Calculated properties

compound; space group; theory; remark; ΔE_mix vs. P-62m Na3Sr3P2Sb and P-62m Na3Sr3As2Sb [meV per atom]
Na3Sr3AsPSb; P-6; PBEsol+D3; doubtful: it includes the strain energy of another functional's geometry; 0.620